Calculations on tetragonal MgCdTe₂ (space group P-4m2, tetragonal) (ε_biax = +2.4% in the (001) plane, all other strains zero) with r2SCAN yield a mean distance to the nearest neighbour of 2.853 Å, a shortest distance from Cd to its first shell of neighbours of 2.886 Å and a longest distance from Cd to its first shell of neighbours of 2.886 Å.
With r2SCAN, we obtain for orthorhombic ZnGeO₃ (space group Amm2, orthorhombic) ([010] axis strained by +3%, remaining dimensions unchanged) a mean distance to the nearest neighbour of 1.817 Å, a shortest distance from Zn to its first shell of neighbours of 2.040 Å and a longest distance from Zn to its first shell of neighbours of 2.131 Å.
Calculations on orthorhombic NiSi₂P₃ (space group Imm2, orthorhombic) ([100] axis strained by +3%, remaining dimensions unchanged) with r2SCAN yield a mean distance to the nearest neighbour of 2.223 Å, a shortest distance from P to its first shell of neighbours of 2.196 Å and a longest distance from P to its first shell of neighbours of 2.292 Å.
Calculations on Sb2Se2Te (space group R-3m) (+4.5% shear strain between [11-20] and [0001]) with HSE06+D3 yield a mean distance to the nearest neighbour of 2.843 Å, a shortest distance from Se to its first shell of neighbours of 2.776 Å and a longest distance from Se to its first shell of neighbours of 2.793 Å.
Calculations on rhombohedral Sn₃SSe₅ (space group R3, rhombohedral) (+3.6% shear, axes [1-100] and [11-20]) with r2SCAN+D3(BJ) yield a mean distance to the nearest neighbour of 2.641 Å, a shortest distance from Se to its first shell of neighbours of 2.670 Å and a longest distance from Se to its first shell of neighbours of 2.743 Å.
Calculations on BaMg2SeS2 (space group Immm) (+3% uniaxial strain along [001], other dimensions held) with r2SCAN yield a mean distance to the nearest neighbour of 2.686 Å, a shortest distance from S to its first shell of neighbours of 2.521 Å and a longest distance from S to its first shell of neighbours of 2.638 Å.
Calculations on Y2LuAlO6 (space group R-3) (+2% biaxial strain in the (10-10) plane, other dimensions held) with r2SCAN yield a mean distance to the nearest neighbour of 2.034 Å, a shortest distance from Lu to its first shell of neighbours of 2.205 Å and a longest distance from Lu to its first shell of neighbours of 2.228 Å.
Calculations on tetragonal TiPd₇ (space group I4/mmm, tetragonal) (ε_biax = +2.4% in the (100) plane, all other strains zero) with r2SCAN yield a mean distance to the nearest neighbour of 2.750 Å, a shortest distance from Ti to its first shell of neighbours of 2.730 Å and a longest distance from Ti to its first shell of neighbours of 2.793 Å.
With r2SCAN, we obtain for trigonal InGaAlN₃ (space group P3m1, trigonal) (ε_biax = -3% in the (11-20) plane, all other strains zero) a mean distance to the nearest neighbour of 1.899 Å, a shortest distance from In to its first shell of neighbours of 2.049 Å and a longest distance from In to its first shell of neighbours of 2.130 Å.
Calculations on rhombohedral SrY₂Al₉ (space group R-3m, rhombohedral) (lattice parameters set to LaY₂Al₉ values) with r2SCAN yield a mean distance to the nearest neighbour of 2.841 Å and a mean distance from the Sr site to its 20 nearest neighbours of 3.499 Å.
With r2SCAN, we obtain for rhombohedral In₃Ga₂B₂As₇ (space group R3m, rhombohedral) (lattice parameters set to In₃Ga₂B₂P₇ values) a mean distance to the nearest neighbour of 2.259 Å and a mean distance from the As site to its first shell of neighbours of 2.333 Å.
With r2SCAN, we obtain for tetragonal MoNiSi₂ (space group P4/nmm, tetragonal) (lattice parameters set to TiNiSi₂ values) a mean distance to the nearest neighbour of 2.411 Å and a mean distance from the Mo site to its 12 nearest neighbours of 2.723 Å.
Calculations on tetragonal MgCd₂HgSe₄ (space group I-42m, tetragonal) (ε_biax = +2.4% in the (001) plane, all other strains zero) with HSE06 yield a mean distance to the nearest neighbour of 2.657 Å, a shortest distance from Cd to its first shell of neighbours of 2.698 Å and a longest distance from Cd to its first shell of neighbours of 2.698 Å.
Calculations on MoSi2-type Zr2Pd (space group I4/mmm) (+1.5% shear strain between [110] and [001]) with r2SCAN yield a mean distance to the nearest neighbour of 2.874 Å, a shortest distance from Zr to its first shell of neighbours of 2.874 Å and a longest distance from Zr to its first shell of neighbours of 3.702 Å.
With r2SCAN, we obtain for W3VC2N2 (space group R-3m) (on the lattice of Ti3VC2N2) a mean distance to the nearest neighbour of 2.103 Å and a mean distance from the W site to its 6 nearest neighbours of 2.146 Å.
With r2SCAN, we obtain for tetragonal CdGaSn₂ (space group P4/mmm, tetragonal) (lattice parameters set to InGaSn₂ values) a mean distance to the nearest neighbour of 3.200 Å and a mean distance from the Cd site to its 12 nearest neighbours of 3.334 Å.
Calculations on tetragonal Ba₄PBiO (space group I4mm, tetragonal) (+1.5% shear, axes [100] and [001]) with HSE06 yield a mean distance to the nearest neighbour of 2.894 Å, a shortest distance from Ba to its first shell of neighbours of 2.520 Å and a longest distance from Ba to its first shell of neighbours of 3.209 Å.
Calculations on orthorhombic AgBiS (space group Pnma, orthorhombic) (lattice parameters set to AgSbS values) with r2SCAN yield a mean distance to the nearest neighbour of 2.510 Å and a mean distance from the Bi site to its 4 nearest neighbours of 2.913 Å.
Calculations on orthorhombic HfNb₅Pd₂ (space group Immm, orthorhombic) (ε_biax = +2% in the (100) plane, all other strains zero) with r2SCAN yield a mean distance to the nearest neighbour of 2.808 Å, a shortest distance from Pd to its first shell of neighbours of 2.774 Å and a longest distance from Pd to its first shell of neighbours of 3.182 Å.
With r2SCAN, we obtain for trigonal CdSnF₆ (space group P312, trigonal) (lattice parameters set to MgSnF₆ values) a mean distance to the nearest neighbour of 1.977 Å and a mean distance from the Cd site to its 6 nearest neighbours of 2.162 Å.
Calculations on KYS2 (space group P63/mmc) (on the lattice of RbYS2) with r2SCAN yield a mean distance to the nearest neighbour of 2.916 Å and a mean distance from the K site to its 6 nearest neighbours of 3.301 Å.
Calculations on cubic perovskite BaZrO₃ (+1.5% shear, axes [110] and [001]) with r2SCAN yield a mean distance to the nearest neighbour of 2.274 Å, a shortest distance from Zr to its first shell of neighbours of 2.103 Å and a longest distance from Zr to its first shell of neighbours of 2.103 Å.
Calculations on triclinic Sr₄AsP₁₁ (space group P1, triclinic) (lattice parameters set to Ba₄AsP₁₁ values) with HSE06 yield a mean distance to the nearest neighbour of 2.438 Å and a mean distance from the Sr site to its 10 nearest neighbours of 3.418 Å.
With r2SCAN, we obtain for tetragonal Ti₄Cr (space group I4/m, tetragonal) (lattice parameters set to V₄Cr values) a mean distance to the nearest neighbour of 2.435 Å and a mean distance from the Ti site to its 14 nearest neighbours of 2.738 Å.